First-principles data

Task: estimate the HSE06 ΔSCF on r2SCAN+rVV10 geometries result for an S atom (in C2H6S; bonded to H and C, and to Zn of the surface; donating an H bond to S) of reacted EtSH (bonded to the surface, from which H2S came loose) on zinc-blende ZnS(110), with one H2S for each top Zn, a third of them split into SH and H (coverage 0.82 per nm²) (remark: not checked against measurements; the surface is metastable, as it has a lower form; other products may be lower).
Answer: S 2p3/2 core-level shift relative to S bonded to H and C in gas-phase ethanethiol -0.84 eV

Q: What does PBEsol ΔSCF on r2SCAN+rVV10 geometries give for an S atom (bonded to O and Al of the surface) of adsorbed atomic S on pristine (0001) facet of α-phase Al2O3 (surface coverage 0.73 nm⁻²) (remark: not checked against measurements; less sure, as electrons probably drifted into a level that the hole pulls down)?
A: The shift in S 2p3/2 core ionisation energy relative to sulfur attached to 2 H in H2S gas is -2.49 eV.

Q: What does RPBE ΔSCF on r2SCAN+rVV10 geometries give for an S atom (bonded to O and 2 Cl, and to Ir of the surface) of intact adsorbed SOCl2 on p(2×2)-O/Ir(111) (0.25 ML, fcc hollow) (surface coverage 0.98 nm⁻²) (remark: not checked against measurements; at best metastable, as a reacted form is lower)?
A: The vacuum-referenced S 2p3/2 BE shift (WF of the adsorbate-free surface added) from S coordinated to O and 2 Cl in SOCl2 vapor is -3.01 eV.

Q: What does all-electron r2SCAN ΔSCF on r2SCAN+rVV10 geometries give for an S atom (bonded to 6 F) of gaseous sulfur hexafluoride (SF6) (gas phase, single molecule)?
A: The shift in S 2p3/2 core ionisation energy relative to sulfur attached to 2 H in H2S gas is 9.29 eV.